formula	case	method	remark	result
the gas-phase dissociation SiMe2(NMe2)2⁺ → SiMe(NMe2)2 + CH3⁺	-	ωB97M-V//ωB97X-D3(BJ)	not checked against measurements	energy of dissociation at 0 K 6.43 eV
clean TiN(100) surface	full inhibitor layer of butyltrihydroxysilane (bound by Si(nBu)(OH)3 → SiC4H11O3* + ½ H2), 1.78 nm² supercell, coverage of 5.6 molecules/nm²	optB88-vdW//r²SCAN+rVV10	r2SCAN+rVV10 missed its lab check on layers' densities and losses; its electronic state is in doubt	total reaction energy of the layer divided by its number of molecules -3.03 eV; reaction energy of putting back the most weakly held molecule -3.05 eV
α-cristobalite SiO2(101) with single silanols (one OH per surface Si) at 4.9 per nm²	reaction O-GaEt2* + NH3 → O-GaEt(NH2)* + C2H6 (co-reactant's ligand exchange; following O-H* + GaEt3 → O-GaEt2* + C2H6; the grafted Ga is bonded to one O and one OH of the surface), A = 1.63 nm² per surface cell	HSE06-D3(BJ)//r²SCAN+rVV10	not checked against measurements	energy of adsorption before reaction, with negative values for bound states -1.03 eV; reaction energy from separated reactants to separated products -0.40 eV; reaction energy from separated reactants to separated products, best site found -0.79 eV; reaction energy to the adsorbed product state, referenced to the separated reactants, before desorption -0.70 eV; energy of desorption of the gaseous product 0.30 eV
amorphous InGaZnO4 quenched at 270 K/ps	In atom (with a share of the trapped electrons; neighbours O at 2.16, 2.18, 2.18 and 2.25 Å; nearest metal In at 2.89 Å; 2.48 Å from the defect) at an O vacancy holding one H (charge -1; as H on metal; the missing O was bonded to 1 In and 2 Ga; nearest metals Ga at 1.7 Å, Ga at 1.8 Å, In at 2.5 Å, Ga at 3.4 Å and Zn at 3.4 Å)	r2SCAN meta-GGA	not checked against measurements; a learned potential made the glass; metals trap two of the electrons, and in HSE06 such forms are almost never as stable as charge +1; includes a lasting rearrangement of the glass; without the cell's charged background, about 0.2 eV higher per unit of positive charge; with the core hole its sign may differ	In 1s XPS binding energy shift (initial-state approximation) referenced to the mean of all In sites in the defect-free film 0.78 eV; In 1s binding energy shift in the initial-state approximation, relative to the same atom without the defect 0.49 eV